First-principles data

With PBEsol, we obtain for Fe4Co4SiGe3 in P-1 a crystal density of 8.697 g cm⁻³, a mean nearest-neighbour (NN) spacing of 2.357 Å, an a-axis lattice constant of 6.209 Å, a cell length b of 6.231 Å and a length of lattice vector c of 8.132 Å.